First-principles data

oxygen vacancy in 2:1:1 amorphous In-Ga-Zn oxide (In:Ga:Zn cation ratio), 171-atom cell, configuration 4
functional: HISS + transition-state theory with r²SCAN prefactors
remark: a learned potential made the glass; not checked against measurements; the highest saddle's energy is only estimated; corrected for the glass's own relaxation
activation energy of the defect's diffusivity at charge +2, 100 to 400 °C: 1.06 eV
log10 of the Arrhenius prefactor of the diffusivity in cm²/s for charge +2 between 100 and 400 °C: -2.0

interstitial H in amorphous In-Ga-Zn oxide (In:Ga:Zn = 2:2:1), 168-atom sample no. 4
functional: DD-PBE0 + transition-state theory with r²SCAN prefactors
remark: a learned potential made the glass; the activation energy is too high, to judge by measurements
activation energy of the defect's diffusivity at charge +1, 100 to 400 °C: 1.19 eV
log10 of the Arrhenius prefactor of the diffusivity in cm²/s for charge +1 between 100 and 400 °C: -2.3

oxygen vacancy in 1:4:1 amorphous In-Ga-Zn oxide (In:Ga:Zn cation ratio), 174-atom cell, configuration 1
functional: DD-PBE0 + transition-state theory with r²SCAN prefactors
remark: a learned potential made the glass; not checked against measurements; corrected for the glass's own relaxation; a lower path may be missing
activation energy of the defect's diffusivity at charge +2, 100 to 400 °C: 2.27 eV
log10 of the Arrhenius prefactor of the diffusivity in cm²/s for charge +2 between 100 and 400 °C: -3.1

H_i defect in amorphous Ga-Zn oxide, cation ratio Ga:Zn = 2:1, 168-atom cell, configuration 7
functional: DD-PBE0 + transition-state theory with r²SCAN prefactors
remark: a learned potential made the glass; the activation energy is too high, to judge by measurements
activation energy of the defect's diffusivity at charge +1, 100 to 400 °C: 1.18 eV
log10 of the Arrhenius prefactor of the diffusivity in cm²/s for charge +1 between 100 and 400 °C: -1.9

oxygen vacancy in 4:2:3 amorphous In-Ga-Zn oxide (In:Ga:Zn cation ratio), 168-atom cell, configuration 1
functional: HSE06 + transition-state theory with r²SCAN prefactors
remark: a learned potential made the glass; not checked against measurements
activation energy of the defect's diffusivity at charge +2, 100 to 400 °C: 1.59 eV
log10 of the Arrhenius prefactor of the diffusivity in cm²/s for charge +2 between 100 and 400 °C: 0.0

an O vacancy in amorphous In-Ga oxide (In:Ga = 3:1), mean over samples
functional: DD-PBE0 + transition-state theory with r²SCAN prefactors
remark: a learned potential made the glass; not checked against measurements
activation energy of the defect's diffusivity at charge +2, 100 to 400 °C: 1.43 eV

a-InGaZnO4 (cooled at 3 K/ps) with interstitial H, 168-atom cell, configuration 4
functional: r²SCAN + transition-state theory
remark: a learned potential made the glass; the activation energy is too high, to judge by measurements
activation energy of the defect's diffusivity at charge +1, 100 to 400 °C: 1.21 eV
log10 of the Arrhenius prefactor of the diffusivity in cm²/s for charge +1 between 100 and 400 °C: -1.2

H_i defect in amorphous In-Ga oxide, cation ratio In:Ga = 1:1, 180-atom cell, configuration 3
functional: HSE06 (relaxed in HSE06) + transition-state theory with r²SCAN prefactors
remark: a learned potential made the glass; the activation energy is too high, to judge by measurements
activation energy of the defect's diffusivity at charge +1, 100 to 400 °C: 1.43 eV
log10 of the Arrhenius prefactor of the diffusivity in cm²/s for charge +1 between 100 and 400 °C: -0.6

oxygen vacancy in 5:1:3 amorphous In-Ga-Zn oxide (In:Ga:Zn cation ratio), 168-atom cell, configuration 2
functional: HISS + transition-state theory with r²SCAN prefactors
remark: a learned potential made the glass; not checked against measurements; the highest saddle's energy is only estimated; corrected for the glass's own relaxation
activation energy of the defect's diffusivity at charge +2, 100 to 400 °C: 1.32 eV
log10 of the Arrhenius prefactor of the diffusivity in cm²/s for charge +2 between 100 and 400 °C: -1.6

oxygen vacancy in 4:1:1 amorphous In-Ga-Zn oxide (In:Ga:Zn cation ratio), 174-atom cell, configuration 6
functional: HSE06 + transition-state theory with r²SCAN prefactors
remark: a learned potential made the glass; not checked against measurements
activation energy of the defect's diffusivity at charge +2, 100 to 400 °C: 0.95 eV
log10 of the Arrhenius prefactor of the diffusivity in cm²/s for charge +2 between 100 and 400 °C: -1.4

interstitial H in amorphous In-Zn oxide (In:Zn = 1:5), 150-atom sample no. 4
functional: HSE06 (relaxed in HSE06) + transition-state theory with r²SCAN prefactors
remark: a learned potential made the glass; the activation energy is too high, to judge by measurements
activation energy of the defect's diffusivity at charge +1, 100 to 400 °C: 0.98 eV
log10 of the Arrhenius prefactor of the diffusivity in cm²/s for charge +1 between 100 and 400 °C: -2.7

oxygen vacancy in 2:1:2 amorphous In-Ga-Zn oxide (In:Ga:Zn cation ratio), 161-atom cell, configuration 5
functional: DD-PBE0 + transition-state theory with r²SCAN prefactors
remark: a learned potential made the glass; not checked against measurements; corrected for the glass's own relaxation
activation energy of the defect's diffusivity at charge +2, 100 to 400 °C: 1.40 eV
log10 of the Arrhenius prefactor of the diffusivity in cm²/s for charge +2 between 100 and 400 °C: -2.9

H interstitial defect in amorphous In2O3, 180-atom cell, configuration 6
functional: r²SCAN + transition-state theory
remark: a learned potential made the glass; the activation energy is too high, to judge by measurements
activation energy of the defect's diffusivity at charge +1, 100 to 400 °C: 1.38 eV
log10 of the Arrhenius prefactor of the diffusivity in cm²/s for charge +1 between 100 and 400 °C: -1.4

O-vacancy defect in an a-In-Zn-O film composition of In:Zn = 5:1 (atomic), 174-atom cell, configuration 3
functional: HISS + transition-state theory with r²SCAN prefactors
remark: a learned potential made the glass; not checked against measurements; corrected for the glass's own relaxation
activation energy of the defect's diffusivity at charge +2, 100 to 400 °C: 1.62 eV
log10 of the Arrhenius prefactor of the diffusivity in cm²/s for charge +2 between 100 and 400 °C: -0.1

H_i defect in amorphous In-Ga oxide, cation ratio In:Ga = 1:5, 180-atom cell, configuration 7
functional: HSE06 (relaxed in HSE06) + transition-state theory with r²SCAN prefactors
remark: a learned potential made the glass; the activation energy is too high, to judge by measurements
activation energy of the defect's diffusivity at charge +1, 100 to 400 °C: 1.31 eV
log10 of the Arrhenius prefactor of the diffusivity in cm²/s for charge +1 between 100 and 400 °C: -1.0

oxygen vacancy in 1:3:6 amorphous In-Ga-Zn oxide (In:Ga:Zn cation ratio), 154-atom cell, configuration 5
functional: HSE06 (relaxed in HSE06) + transition-state theory with r²SCAN prefactors
remark: a learned potential made the glass; not checked against measurements
activation energy of the defect's diffusivity at charge +2, 100 to 400 °C: 1.61 eV
log10 of the Arrhenius prefactor of the diffusivity in cm²/s for charge +2 between 100 and 400 °C: -1.1

an O vacancy in amorphous Ga-Zn oxide (Ga:Zn = 1:2), 156-atom sample no. 2
functional: HISS + transition-state theory with r²SCAN prefactors
remark: a learned potential made the glass; not checked against measurements; corrected for the glass's own relaxation
activation energy of the defect's diffusivity at charge +2, 100 to 400 °C: 1.90 eV
log10 of the Arrhenius prefactor of the diffusivity in cm²/s for charge +2 between 100 and 400 °C: -2.9

oxygen vacancy in 3:1:1 amorphous In-Ga-Zn oxide (In:Ga:Zn cation ratio), 168-atom cell, configuration 7
functional: HISS + transition-state theory with r²SCAN prefactors
remark: a learned potential made the glass; not checked against measurements; corrected for the glass's own relaxation
activation energy of the defect's diffusivity at charge +2, 100 to 400 °C: 1.13 eV
log10 of the Arrhenius prefactor of the diffusivity in cm²/s for charge +2 between 100 and 400 °C: -1.0

H_i defect in amorphous In-Ga oxide, cation ratio In:Ga = 2:1, 180-atom cell, configuration 2
functional: DD-PBE0 + transition-state theory with r²SCAN prefactors
remark: a learned potential made the glass; the activation energy is too high, to judge by measurements
activation energy of the defect's diffusivity at charge +1, 100 to 400 °C: 1.13 eV
log10 of the Arrhenius prefactor of the diffusivity in cm²/s for charge +1 between 100 and 400 °C: -1.6

H_i defect in amorphous In-Ga oxide, cation ratio In:Ga = 1:2, 180-atom cell, configuration 2
functional: HSE06 + transition-state theory with r²SCAN prefactors
remark: a learned potential made the glass; the activation energy is too high, to judge by measurements
activation energy of the defect's diffusivity at charge +1, 100 to 400 °C: 1.26 eV
log10 of the Arrhenius prefactor of the diffusivity in cm²/s for charge +1 between 100 and 400 °C: -1.4

H_i defect in amorphous In-Ga-Zn oxide, cation ratio In:Ga:Zn = 1:2:1, 171-atom cell, configuration 4
functional: HSE06 + transition-state theory with r²SCAN prefactors
remark: a learned potential made the glass; the activation energy is too high, to judge by measurements
activation energy of the defect's diffusivity at charge +1, 100 to 400 °C: 1.39 eV
log10 of the Arrhenius prefactor of the diffusivity in cm²/s for charge +1 between 100 and 400 °C: -1.5

O-vacancy defect in an a-In-Zn-O film composition of In:Zn = 1:1 (atomic), 162-atom cell, configuration 3
functional: HSE06 + transition-state theory with r²SCAN prefactors
remark: a learned potential made the glass; not checked against measurements
activation energy of the defect's diffusivity at charge +2, 100 to 400 °C: 0.89 eV
log10 of the Arrhenius prefactor of the diffusivity in cm²/s for charge +2 between 100 and 400 °C: -3.4

H_i defect in amorphous In-Ga-Zn oxide, cation ratio In:Ga:Zn = 5:1:6, 162-atom cell, configuration 3
functional: HSE06 + transition-state theory with r²SCAN prefactors
remark: a learned potential made the glass; the activation energy is too high, to judge by measurements
activation energy of the defect's diffusivity at charge +1, 100 to 400 °C: 1.26 eV
log10 of the Arrhenius prefactor of the diffusivity in cm²/s for charge +1 between 100 and 400 °C: -1.2

oxygen vacancy in 1:3:2 amorphous In-Ga-Zn oxide (In:Ga:Zn cation ratio), 168-atom cell, configuration 1
functional: HSE06 (relaxed in HSE06) + transition-state theory with r²SCAN prefactors
remark: a learned potential made the glass; not checked against measurements; corrected for the glass's own relaxation
activation energy of the defect's diffusivity at charge +2, 100 to 400 °C: 1.65 eV
log10 of the Arrhenius prefactor of the diffusivity in cm²/s for charge +2 between 100 and 400 °C: -1.5

oxygen vacancy in 2:1:3 amorphous In-Ga-Zn oxide (In:Ga:Zn cation ratio), 162-atom cell, configuration 1
functional: HISS + transition-state theory with r²SCAN prefactors
remark: a learned potential made the glass; not checked against measurements; corrected for the glass's own relaxation
activation energy of the defect's diffusivity at charge +2, 100 to 400 °C: 1.83 eV
log10 of the Arrhenius prefactor of the diffusivity in cm²/s for charge +2 between 100 and 400 °C: -1.3

H_i defect in amorphous Ga-Zn oxide, cation ratio Ga:Zn = 1:1, 162-atom cell, configuration 8
functional: DD-PBE0 + transition-state theory with r²SCAN prefactors
remark: a learned potential made the glass; the activation energy is too high, to judge by measurements
activation energy of the defect's diffusivity at charge +1, 100 to 400 °C: 1.14 eV
log10 of the Arrhenius prefactor of the diffusivity in cm²/s for charge +1 between 100 and 400 °C: -1.3

interstitial H in amorphous In-Sn oxide (In:Sn = 9:1), 153-atom sample no. 5
functional: r²SCAN + transition-state theory
remark: a learned potential made the glass; the activation energy is too high, to judge by measurements
activation energy of the defect's diffusivity at charge +1, 100 to 400 °C: 1.15 eV
log10 of the Arrhenius prefactor of the diffusivity in cm²/s for charge +1 between 100 and 400 °C: -2.4

oxygen vacancy in 1:1:2 amorphous In-Ga-Zn oxide (In:Ga:Zn cation ratio), 162-atom cell, configuration 4
functional: HISS + transition-state theory with r²SCAN prefactors
remark: a learned potential made the glass; not checked against measurements; corrected for the glass's own relaxation
activation energy of the defect's diffusivity at charge +2, 100 to 400 °C: 1.06 eV
log10 of the Arrhenius prefactor of the diffusivity in cm²/s for charge +2 between 100 and 400 °C: -2.5

H interstitial defect in amorphous Ga2O3, average of all samples
functional: HSE06 (relaxed in HSE06) + transition-state theory with r²SCAN prefactors
remark: a learned potential made the glass; the activation energy is too high, to judge by measurements
activation energy of the defect's diffusivity at charge +1, 100 to 400 °C: 1.30 eV

oxygen vacancy in 3:2:1 amorphous In-Ga-Zn oxide (In:Ga:Zn cation ratio), 174-atom cell, configuration 1
functional: HSE06 (relaxed in HSE06) + transition-state theory with r²SCAN prefactors
remark: a learned potential made the glass; not checked against measurements
activation energy of the defect's diffusivity at charge +2, 100 to 400 °C: 1.50 eV
log10 of the Arrhenius prefactor of the diffusivity in cm²/s for charge +2 between 100 and 400 °C: -0.2

O-vacancy defect in an a-In-Zn-O film composition of In:Zn = 2:1 (atomic), 168-atom cell, configuration 3
functional: DD-PBE0 + transition-state theory with r²SCAN prefactors
remark: a learned potential made the glass; not checked against measurements; corrected for the glass's own relaxation; a lower path may be missing
activation energy of the defect's diffusivity at charge +2, 100 to 400 °C: 1.20 eV
log10 of the Arrhenius prefactor of the diffusivity in cm²/s for charge +2 between 100 and 400 °C: -0.4

interstitial H in amorphous In-Sn-Zn oxide (In:Sn:Zn = 3:1:2), 145-atom sample no. 4
functional: r²SCAN + transition-state theory
remark: a learned potential made the glass; the activation energy is too high, to judge by measurements
activation energy of the defect's diffusivity at charge +1, 100 to 400 °C: 1.05 eV
log10 of the Arrhenius prefactor of the diffusivity in cm²/s for charge +1 between 100 and 400 °C: -2.2